DFT results

We ran r2SCAN+rVV10 shifted to the HSE06 gap on rubidium bismuth neptunium telluride (Rb2BiNpTe4) (P2/m, No. 10) and found that its theoretical offset of the absorption onset above the band gap is 0.37 eV, its absorption threshold for vertical transitions at α = 10 μm⁻¹ is 2.88 eV, its optical absorption coefficient for vertical transitions at a wavelength of 589 nm is 1.7 per μm and its theoretical maximum power conversion efficiency of a 0.5 μm thick solar cell from direct absorption is 17.7 %.

We ran r2SCAN shifted to the HSE06 gap on keutschite (AgCu2AsS4) and found that its theoretical offset of the absorption onset above the band gap is 0.05 eV, its absorption threshold for vertical transitions at α = 10 μm⁻¹ is 1.82 eV, its optical absorption coefficient for vertical transitions at a wavelength of 589 nm is 44 per μm and its theoretical maximum power conversion efficiency of a 0.5 μm thick solar cell from direct absorption is 31.5 %.